Formula & Space group & Case & Theory & Remark & Result \\
\hline
4H-CSi & P6$_3$mc, hexagonal & complex formed by a C-site vacancy and O incorporated on the C sublattice (V$_{\mathrm{C}}$–O$_{\mathrm{C}}$), 4H polytype, charge -1, spin 1/2, on the hexagonal site of C and the quasi-cubic site of C, about Cs symmetry, nucleus: Si with 3 C at 1.89 to 1.94 Å and 1 Si at 2.30 Å, 2.3 Å from the atom with the most spin & PBEsol on HSE06 geometries & - & N↑ − N↓ in the atom's Voronoi cell 0.018 electrons \\
diamond cubic Si & Fd-3m, cubic & Cr interstitial (Cr$_{\mathrm{i}}$), charge +1, spin 5/2, about Td symmetry, nucleus: Si with 4 Si at 2.35 to 2.42 Å and 1 Cr at 2.75 Å, 2.75 Å from the atom with the most spin, mean of 6 alike & DD-PBE0 on HSE06 geometries & - & N↑ − N↓ in the atom's Voronoi cell 0.064 electrons \\
alpha-quartz O$_2$Si & - & Fe incorporated on the Si sublattice (Fe$_{\mathrm{Si}}$), charge 0, spin 2, about C2 symmetry, nucleus: Fe with 4 O at 1.74 to 1.76 Å, part of the defect and with the most spin & DD-PBE0 on HSE06 geometries & - & N↑ − N↓ in the atom's Voronoi cell 3.700 electrons \\
monoclinic HfO$_2$ & P2$_1$/c, monoclinic & complex formed by an O-site vacancy and C incorporated on the O sublattice (V$_{\mathrm{O}}$–C$_{\mathrm{O}}$), charge +1, spin 1/2, on the O site with 4 Hf at a mean 2.20 Å and the O site with 3 Hf at a mean 2.08 Å, about C1 symmetry, nucleus: Hf with 6 O at 2.05 to 2.28 Å and 1 C at 2.37 Å, 2.37 Å from the atom with the most spin & DD-PBE0 on HSE06 geometries & this charge is never the stable one & N↑ − N↓ in the atom's Voronoi cell 0.027 electrons \\
zinc-blende GaAs & F-43m & vacancy of As, charge +2, spin 1/2, about C3v symmetry, nucleus: Ga with 4 As at 2.45 to 2.46 Å, 7.83 Å from the atom with the most spin, mean of 6 alike & DD-PBE0 on HSE06 geometries & this charge is never the stable one & N↑ − N↓ in the atom's Voronoi cell 0.002 electrons \\
zinc-blende GeSi & F-43m, cubic & Ge self-interstitial (Ge$_{\mathrm{i}}$), an ordered alloy, charge +1, spin 1/2, about Cs symmetry, nucleus: Si with 4 Ge at 2.40 to 2.41 Å, 4.58 Å from the atom with the most spin, mean of 2 alike & HSE06 & this charge is never the stable one & N↑ − N↓ in the atom's Voronoi cell 0.027 electrons; s-orbital spin population in the atom's PAW sphere 0.006 electrons; l = 1 component of the spin population in the atom's PAW sphere 0.008 electrons \\
GaInO$_4$Zn & P2/m, monoclinic & complex formed by an O self-interstitial and Al incorporated on the Ga sublattice (O$_{\mathrm{i}}$–Al$_{\mathrm{Ga}}$), Ga and Zn ordered in rows, charge +1, spin 1/2, about Cs symmetry, nucleus: O with 1 O at 1.31 Å, 1 Al at 1.95 Å and 1 In at 2.36 Å, part of the defect and with the most spin & r²SCAN on HSE06 geometries & - & N↑ − N↓ in the atom's Voronoi cell 0.436 electrons \\
N$_2$OSi$_2$ & Cmc2$_1$, orthorhombic & complex formed by the H interstitial and O on the N site (H$_{\mathrm{i}}$–O$_{\mathrm{N}}$), charge +1, spin 1/2, about C1 symmetry, nucleus: Si with 1 O at 1.62 Å and 3 N at 1.72 to 1.73 Å, 2.85 Å from the atom with the most spin & PBEsol on HSE06 geometries & this charge is never the stable one & N↑ − N↓ in the atom's Voronoi cell 0.000 electrons \\
beta-N$_4$Si$_3$ & P6$_3$/m, hexagonal & Fe interstitial (Fe$_{\mathrm{i}}$), charge +2, spin 2, about Ci symmetry, nucleus: Si with 4 N at 1.70 to 1.77 Å, 2.83 Å from the atom with the most spin, mean of 2 alike, the lower in isotropic coupling's size of 2 such & PBEsol on HSE06 geometries & - & N↑ − N↓ in the atom's Voronoi cell -0.002 electrons \\
zinc-blende GaP & F-43m, cubic & phosphorus–gallium divacancy (V$_{\mathrm{P}}$–V$_{\mathrm{Ga}}$), charge +1, spin 1/2, about Cs symmetry, nucleus: Ga with 4 P at 2.34 to 2.41 Å, 5.77 Å from the atom with the most spin, mean of 2 alike & HSE06 & - & N↑ − N↓ in the atom's Voronoi cell 0.015 electrons; s-orbital spin population in the atom's PAW sphere 0.003 electrons; l = 1 component of the spin population in the atom's PAW sphere 0.011 electrons; d-projected spin magnetization within the atom's PAW sphere 0.002 electrons \\
HfSiO4 & I41/amd & Si on Hf's site, charge +1, spin 1/2, about C1 symmetry, nucleus: Si with 4 O at 1.57 to 1.67 Å, 1.67 Å from the atom with the most spin & r²SCAN on HSE06 geometries & a lower, rearranged state exists & N↑ − N↓ in the atom's Voronoi cell -0.017 electrons \\
HfO$_4$Zr & Pc, monoclinic & zirconium–oxygen divacancy (V$_{\mathrm{Zr}}$–V$_{\mathrm{O}}$), polar orthorhombic phase, Hf and Zr in alternate (001) planes, charge -3, spin 1/2, on the O site with 1 Hf and 2 Zr at a mean 2.11 Å, about C1 symmetry, nucleus: Hf with 6 O at 2.02 to 2.22 Å, 3.53 Å from the atom with the most spin & r²SCAN on HSE06 geometries & - & N↑ − N↓ in the atom's Voronoi cell 0.292 electrons \\
m-O$_2$Zr & - & complex formed by an O-site vacancy and C incorporated on the O sublattice (V$_{\mathrm{O}}$–C$_{\mathrm{O}}$), charge +1, spin 1/2, on the O site with 4 Zr at a mean 2.21 Å and the O site with 3 Zr at a mean 2.09 Å, about C1 symmetry, nucleus: C with 4 Zr at 2.14 to 2.39 Å, part of the defect and with the most spin & r²SCAN on HSE06 geometries & this charge is never the stable one & N↑ − N↓ in the atom's Voronoi cell 0.679 electrons \\
A-La$_2$O$_3$ & - & H interstitial (H$_{\mathrm{i}}$), charge 0, spin 1/2, about D3d symmetry, nucleus: La with 7 O at 2.37 to 2.74 Å and 1 H at 2.74 Å, 2.74 Å from the atom with the most spin, mean of 6 alike & DD-PBE0 on HSE06 geometries & this charge is never the stable one & N↑ − N↓ in the atom's Voronoi cell -0.003 electrons \\
tetragonal rutile O$_2$Sn & - & Mg incorporated on the Sn sublattice (Mg$_{\mathrm{Sn}}$), charge -1, spin 1/2, about Cs symmetry, nucleus: Sn with 6 O at 2.02 to 2.09 Å, 4.78 Å from the atom with the most spin, mean of 2 alike & DD-PBE0 on HSE06 geometries & - & N↑ − N↓ in the atom's Voronoi cell 0.000 electrons \\